First-principles data

formula & system & theory & remark & result \\
\hline
regular C-C bond with added O near the interface of SiO2 on the polar faces of 4H-SiC (model 4) & 1.1 Å deep in 4H-SiC, interface 1, Si-face (0001) 4H-SiC/SiO$_{2}$ & HSE06 & one site in one model; the defect moves or rebonds away from this site; not checked against measurements & E$_{b}$(O) at constant q = 0 (vs. free O atom, E$_{b}$ > 0 means bound) 4.19 eV; BE w.r.t. free O atom (positive = bound, midgap E$_{F}$ in 4H-SiC) 4.19 eV; energy cost of removing the bound O as a free atom with E$_{F}$ at the conduction band edge of 4H-SiC 4.19 eV \\
H solute atom at a CSL interface of Cu(111) and Ru(0001) & solute coverage 1 atom per 0.72 nm², 13:12 coincidence cell, 16.1° rotation, Ru strained -2.7% and -2.7% & PBEsol & the same calculation in r2SCAN missed its lab check; an idealized interface, with no sites tried inside the Ru; the conductor would break within itself first & effect of solute on work of separation, per solute atom, Rice-Wang (positive = cohesion-enhancing, negative = embrittling), Ru-side fracture surface carrying the solute -0.65 eV \\
Ru3Au surface alloy on Ru(0001), confined to the top layer & - & RPBE & the added element's arrangement is assumed & work function φ 4.9 eV \\
slab model of the tetragonal Hf$_{0.5}$Zr$_{0.5}$O$_{2}$ (110) surface (P42/nmc, free-standing, 6 cation layers) & indexed using lattice parameters 3.6, 3.6 and 5.2 Å, Hf planes alternating with Zr planes, 1 exchange(s) of type O → 2 Cl per 26 Å² on each of the two surfaces & r2SCAN+rVV10 & not checked against measurements; the film left that phase as it relaxed, and what it became depends on the search & mean bond length in cation plane 1 from each surface, averaged over both sides 2.203 angstrom; mean bond length in cation plane 2 from each surface, averaged over both sides 2.137 angstrom; mean bond length in cation plane 3 from each surface, averaged over both sides 2.137 angstrom \\
Si(110), with one H on each top Si atom, after adsorbing 4.8 H per nm² & reaction 1/2 H2(g) → H(surface), 1.25 nm² cell & rev-vdW-DF2//r2SCAN+rVV10 & r2SCAN+rVV10 missed its lab check on metals; a rebuilt layer, which a real surface needn't reach & average ΔE of reaction over the coverage range from zero to the present coverage 0.08 eV; average reaction energy from 3.2 per nm² to this coverage 0.04 eV \\
bare, unpassivated (001) surface of the C54 polymorph of TiSi$_{2}$ & Al atom (bonded to 3 C, and to Si and 2 Ti of the surface) of intact adsorbed AlMe3, coverage = 0.64/nm2 & RPBE ΔSCF on r2SCAN+rVV10 geometries & not checked against measurements; the thin slab distorts; the surface is metastable, as it has a lower form; a bond of the surface opens & core-level Al 2p3/2 binding-energy shift (relative to Al bonded to 3 C in gaseous AlMe3, after adding the adsorbate-free surface's work function) -2.14 eV \\
α-cristobalite SiO2(101) with 4.9 single silanols per nm² & band of the antisymmetric Si-O stretch of O bonded to C and Si (mixed with the skeletal bend at Si bonded to C and three O; one mode per cell) at the reacting site after the step O-H* + Si(nPr)(OMe)3 → O-Si(nPr)(OMe)2* + MeOH, 1.6 nm² cell & PBEsol & the product may have lower forms & mean bond distance of the stretching bonds 1.655 angstrom \\
gaseous MoO2(OMe)2 & name: dimethoxodioxomolybdenum & binary-encounter-Bethe (BEB) theory on Hartree-Fock orbitals with an ωB97M-V threshold & not checked against measurements; Hartree-Fock's electronic state may differ from DFT's & total ionisation cross section σ$_{ion}$ for 100 eV electrons 14.1 Å²; total ionisation cross section σ$_{ion}$ for 200 eV electrons 12.1 Å²; total ionisation cross section σ$_{ion}$ for 500 eV electrons 7.52 Å²; total ionisation cross section σ$_{ion}$ for 1000 eV electrons 4.67 Å² \\
pristine α-Al$_{2}$O$_{3}$(0001) & intact adsorbed HfI4, coverage = 0.73/nm2 & r2SCAN on r2SCAN+rVV10 geometries & at best metastable, as a reacted form is lower & change in vacuum level on adsorption (after minus before) 0.51 eV \\
bare NiAl(110) surface & Si atom (bonded to H and 3 C) of intact adsorbed SiHMe3, coverage = 1.08/nm2 & RPBE ΔSCF on r2SCAN+rVV10 geometries & its lab check passed, but had no case like this & Si 2p3/2 core-level binding energy relative to E$_{F}$ (calibrated against one experimental peak) 100.19 eV \\
amorphous Ga-Zn oxide (Ga:Zn = 2:1) & Ga atom (bonded to 5 O at 1.86 to 2.04 Å), defect-free, quenched sample 1 & r²SCAN & such values missed their lab check; a learned potential made the glass & ⁷¹Ga quadrupolar coupling constant C_Q -11.2 MHz; asymmetry parameter η of the electric field gradient tensor 0.72 \\
a-InGaZnO$_{4}$ containing one V_O & sample-averaged, Fermi level at the conduction band minimum (n-type limit), ½O$_{2}$ reference & r²SCAN & a learned potential made the glass; not checked against measurements & combined formation (lowest) and long-range migration energy, E$_{f}$ + E$_{b}$, in the +2 charge state 3.29 eV \\